{"compound": "Al2AsSb", "space_group": "P-4m2", "system": "(100)-oriented surface, 6.4 Å thick", "method": "PET-MAD-S 1.6 (machine-learned potential)", "E_surf [J m-2]": 0.74}